Computed values

- BaSrTi2O6 (#123), -1.5% uniaxial strain along [001]: DFT-PBE electron effective mass 0.59 m_e
- KNaCl2 (#164), +1.5% biaxial strain in the (0001) plane, other dimensions held: DFT-PBEsol electron effective mass 0.43 m_e
- HfSnO4 (#65): AM05 electron effective mass 0.31 m_e
- Hf3ZrS7Se (#8), +1.2% uniaxial strain along [010]: PBE+D3(BJ) electron effective mass 0.51 m_e
- ScSbO3 (#160): DFT-r2SCAN electron effective mass 0.61 m_e
- Ge3Si3N8 (#5), +2.4% uniaxial strain along [001], other dimensions held: GLLB-SC electron effective mass 0.34 m_e
- LiYF2I2 (#160): r2SCAN+rVV10+SOC electron effective mass 2.66 m_e
- MgCdSn2O4 (#6): DFT-PBE electron effective mass 0.49 m_e
- SnWO5 (I4mm): DFT-r2SCAN electron effective mass 1.33 m_e
- Na2MgSe2 (#72), +2.4% uniaxial strain along [001]: PBEsol+D3(BJ) electron effective mass 0.21 m_e
- Mg2Zn4S3Te3 (#156): DFT (LDA) electron effective mass 0.19 m_e
- Hf2ZrO6 (#164), at 15 GPa: DFT-r2SCAN electron effective mass 1.00 m_e
- HfZr2TiO8 (#82), +1% uniaxial strain along [001]: DFT-PBE electron effective mass 2.84 m_e
- Al2AsSb (P-4m2): WC electron effective mass 0.13 m_e
- 15R-ZnS, +4.5% shear strain between [11-20] and [1-100]: DFT-PBEsol electron effective mass 0.17 m_e; vs measured: unstrained ZnS (phase not stated): electron mass = 0.28 m_e (at Γ)
- GaB7N8 (#44), at 0.5 GPa: r2SCAN+D3(BJ) electron effective mass 0.60 m_e
- In3Ga2AlP6 (#5): DFT (LDA) electron effective mass 0.10 m_e
- BaSrTiSnO6 (#216), on the lattice of BaSrZrSnO6: DFT-PBEsol electron effective mass 0.46 m_e
- Zn2SnSiO6 (#146), +0.8% biaxial strain in the (0001) plane: DFT-PBEsol electron effective mass 0.25 m_e
- MgZnSi2O6 (#146): DFT-PBEsol electron effective mass 0.38 m_e
- Bi2InGaO6 (#187), at 6 GPa: DFT-PBEsol electron effective mass 0.37 m_e
- SnZn3S4 (#6): rev-vdW-DF2 electron effective mass 0.51 m_e
- GaAl2B3N6 (#156), +1.5% shear strain between [11-20] and [1-100]: AM05 electron effective mass 0.57 m_e
- Cu2GaAlO4 (#164): WC electron effective mass 0.50 m_e